Calculated properties

Calculations on the (110) surface of fluorite-type barium chloride (10.3 Å film) with DFT-PBE yield a mean nearest-neighbour (NN) spacing of 3.091 Å, a film thickness measured between the outermost atomic centers of 7.953 Å and a minimum interatomic distance of 3.046 Å.
With DFT (r2SCAN), we obtain for the (100) surface of α-tungsten trioxide (P4/ncc) (13.2 Å film) a CBM depth below vacuum of 7.63 eV. Experimentally, WO3 (P21/c) has an electron affinity of 6.4 eV.
With PET-OMAD-S (machine-learned potential), we obtain for monoclinic Al3B3GaInN8 (Pm) an average volume per atom of 9.2 Å³ per atom.
With DFT-PBEsol, we obtain for MoP (P63/mmc) a near-Fermi-level density of states (DOS, window half-width ≈ 0.2 eV) of 0.414 states/eV per atom and a Fermi-surface average of vF of 6.155 10⁵ m/s.
Calculations on the (11-20) surface of trigonal SSe2Zn3 (P3m1) (4.0 Å film) with DFT-PBEsol yield a VBM depth below vacuum of 5.97 eV.
With DFT (r2SCAN), we obtain for the (100) surface of tetragonal Ag-Ni-Sn compound Ag2NiSn (P4/nmm) (6.2 Å film) a near-Fermi-level density of states (DOS, window half-width ≈ 0.2 eV) of 0.496 states/eV per atom.
Calculations on the (001) surface of B1 silver chloride (5.5 Å film) with DFT (r2SCAN) yield a surface formation energy of 0.21 J m⁻².
Calculations on the (001) surface of tetragonal Pd4Se (palladium selenide) (P-42_1c) (8.5 Å film) with PET-MAD-S 1.6 (machine-learned potential) yield a surface formation energy of 1.32 J m⁻².